First-principles data

| Compound | Symmetry | System | Theory | Result |
|---|---|---|---|---|
| HfZr2TiN4 | Pmm2, orthorhombic | - | WC | density of states within about 0.2 eV of the Fermi level 0.358 states/eV per atom |
| RhCo2Al6 | P4/mmm, tetragonal | at 4 GPa | LDA | density of states within about 0.2 eV of the Fermi level 0.428 states/eV per atom |
| TaTiSi2 | Pmmm, orthorhombic | - | r2SCAN | density of states within about 0.2 eV of the Fermi level 0.490 states/eV per atom; mean Fermi velocity 5.508 10⁵ m/s |
| Hf2ZrTi2N5 | Imm2, orthorhombic | +1% biaxial strain in the (001) plane | revTPSS | density of states within about 0.2 eV of the Fermi level 0.355 states/eV per atom |
| KLaTa2O6 | P4/mmm, tetragonal | - | WC | density of states within about 0.2 eV of the Fermi level 0.282 states/eV per atom |
| AuPbO2 | P63/mmc | +1.6% uniaxial strain along [0001] | PBEsol+SOC | density of states within about 0.2 eV of the Fermi level 0.369 states/eV per atom |
| PbReS2Se2 | P3m1, trigonal | - | LDA | density of states within about 0.2 eV of the Fermi level 0.789 states/eV per atom |
| Zr2Ir | I4/mcm | -0.5% biaxial strain in the (001) plane | PBEsol | density of states within about 0.2 eV of the Fermi level 1.153 states/eV per atom; energy relative to the unstrained cell 0.938 meV/atom; mean in-plane stress, positive in tension -1.524 GPa |